Formula	Symmetry	System	Functional	Remark	Result
m-zirconium oxide	-	potassium interstitial (K_i)	r²SCAN with HSE06 band edges + a polaron self-interaction correction	a lower state may be missing	ZPL energy for hole capture by the 0 charge state 4.50 eV; dFC (hole capture, initial charge state 0) 0.58 eV; average phonon energy for hole capture in charge state 0 71 meV; Huang–Rhys factor S (lower bound, hole capture, q = 0) 8.2; classical energy barrier for hole capture by multiphonon emission at charge 0 6.61 eV; free-to-bound emission linewidth at 300 K (hole capture in charge state 0) 0.51 eV
Ru atom inserted into amorphous ZrO2	-	electron chemical potential at midgap	r²SCAN+rVV10 on r²SCAN geometries	not checked against measurements; a learned potential made the glass	thermodynamically stable charge state 2 e
amorphous mixed oxide of indium, gallium and zinc in the atomic proportions 1:4:1	-	nearest metal to an H on metal at an O vacancy holding two H (charge 0)	LAK on r²SCAN geometries	such values missed their lab check; a learned potential made the glass	mean absolute ⁷¹Ga quadrupolar coupling constant C_Q over 4 sites where that atom is Ga 22.7 MHz; lowest absolute value of e²qQ/h (C_Q) for ⁷¹Ga among 4 such sites occupied by gallium 18.2 MHz; largest magnitude of the ⁷¹Ga quadrupole coupling constant C_Q over 4 sites where the metal is Ga 28.5 MHz; standard deviation (1σ) of the magnitude of the ⁷¹Ga quadrupolar coupling constant C_Q over 4 sites where that atom is Ga 4.7 MHz
CaCuP	P6_3/mmc, No. 194	r2SCAN-optimized geometry	DFT-PBEsol	it has a gap, or nearly one, in some functional, so may be no metal	average Fermi velocity 3.55 ×10⁵ m/s
Al/Ni-terminated NiAl(110) with one Ni atom 2.1 Å below the surface replaced by Pt	-	-	rev-vdW-DF2	-	Pt z-coordinate relative to the top atoms of the clean slab (positive towards vacuum) -2.12 Å; off-site relaxation distance of platinum 0.02 Å; nearest-neighbor Pt–Al distance 2.55 Å; nearest-neighbor Pt–Ni distance 2.83 Å; AIM atomic charge q_Pt -2.58 e; maximal displacement magnitude among host atoms 0.13 Å
tetragonal HfO2 in P42/nmc with Sc at 6.25% of the cation sites, compensating O vacancies at 1.56% and non-compensating O vacancies at 1.56% of the O sites	-	fully relaxed, single Hf30Sc2O62 SQS	r²SCAN+rVV10	not checked against measurements; the tetragonal cell is distorted, and is tetragonal only on average	tr(ε∞)/3 4.87
amorphous Ga2O3 (a-Ga2O3)	-	Ga atom (bonded to 4 O; 2.33 Å from the defect) at an O vacancy (charge +2; the missing O was bonded to 3 Ga; nearest metals Ga at 1.9 Å, Ga at 2.1 Å, Ga at 2.3 Å, Ga at 3.0 Å and Ga at 3.1 Å)	DFT-r2SCAN	such values missed their lab check; a learned potential made the glass; includes a lasting rearrangement of the glass	C_Q(⁷¹Ga) 29.4 MHz; η (EFG) 0.65
Si-doped ZnO (P63mc, 2.78% of Zn sites substituted, 1.2×10²¹ cm⁻³)	-	neutral dopants on a regular lattice, r2SCAN cell of the dopant-free crystal, SOC off	DFT-r2SCAN	not checked against measurements	doped-to-undoped band velocity ratio at the Fermi surface, corrected for supercell band folding 0.99; retained spectral weight (unfolded band, Fermi surface) 96 %; projection of the band onto Si atoms at the Fermi surface 0.7 %; band weight on replaced host atom (undoped, at FS) 1.2 %
NiSc2	Fd-3m, No. 227	r2SCAN-optimized geometry	DFT-r2SCAN	-	specific Sharvin conductance, (001) plane 0.195 ×10¹⁵ S/m²; specific Sharvin conductance, (110) plane 0.203 ×10¹⁵ S/m²; specific Sharvin conductance, (111) plane 0.202 ×10¹⁵ S/m²
underdense amorphous InGaZnO4 of density 4.75 g/cm³	-	In atom (bonded to 5 O; 3.56 Å from the defect) at an O vacancy holding one H (charge +1; as H on metal; the missing O was bonded to 1 In and 3 Zn; nearest metals Zn at 1.9 Å, In at 1.9 Å, Zn at 2.0 Å, Zn at 3.1 Å and Zn at 3.2 Å)	DFT-r2SCAN	not checked against measurements; a learned potential made the glass; without the cell's charged background, about 0.2 eV higher per unit of positive charge; with the core hole its sign may differ	initial-state In 1s binding energy relative to the average for indium in the defect-free film 0.05 eV; change in the atom's initial-state In 1s binding energy on introducing the defect -0.11 eV
initially clean Cu(111) with 1.5 Br atoms added per nm²	-	recoil ejection of Br from the surface, 0.66 nm² slab at 0 K, outermost Br launched along the outward normal, 3 bonds to substrate Cu	DFT-r2SCAN	this method missed its lab check on differences between elements' cohesive energies	E_removal (neutral Br to infinite separation, unrelaxed) 3.22 eV
amorphous mixed oxide of indium, gallium and zinc in the atomic proportions 3:1:2	-	O atom (bonded to 4 In at 2.10 to 2.27 Å), no defects, quench #7	r²SCAN with semicore states	such values missed their lab check; a learned potential made the glass	NQCC C_Q for ¹⁷O 2.23 MHz
amorphous mixed oxide of indium, gallium and zinc in the atomic proportions 5:1:6	-	O atom (of a hydroxyl; neighbours In at 2.14 Å (which has 5 O), In at 2.20 Å (6 O), Zn at 2.47 Å (5 O); H at 0.994 Å; 0.99 Å from the defect) at interstitial H (charge +1; as a hydroxyl; nearest metals In at 2.5 Å, In at 2.7 Å, In at 2.7 Å, Zn at 2.8 Å and Zn at 3.0 Å)	r²SCAN ΔSCF	a learned potential made the glass; without the cell's charged background, about 0.2 eV higher per unit of positive charge	O 1s XPS binding energy shift vs. the mean over O atoms in the defect-free film 1.17 eV
diamond cubic silicon	-	substitutional zinc (ZnSi), charge 0, spin 1, about C3v symmetry, nucleus: Zn with 4 Si at 2.34 to 2.45 Å, part of the defect and with the most spin	DFT-HSE06	the ground state is unsure; sensitive to the k-mesh; the isotropic part lacks core polarization	⁶⁷Zn principal hyperfine coupling constant (smallest in magnitude) -13.8 MHz; middle ⁶⁷Zn A-tensor principal value (ordered by magnitude) -13.8 MHz; principal component of A(⁶⁷Zn) with the largest absolute value -29.4 MHz
reaction Al(Me-amd)(CH3)* → Al(Me-amd)* + CH3* on Co(0001)	-	Me-amd: N,N'-dimethylacetamidinate	optB88-vdW//rev-vdW-DF2	the same calculation in rev-vdW-DF2 missed its lab check	energy barrier for the surface reaction from the adsorbed initial state 1.70 eV
amorphous In-Ga-Zn oxide (In:Ga:Zn = 5:1:3)	-	In atom (bonded to 4 O at 2.02 to 2.18 Å), defect-free, quenched sample 3	DFT-r2SCAN	such values missed their lab check, which had only other elements; a learned potential made the glass	indium-115 quadrupolar coupling C_Q -285 MHz; η (EFG) 0.68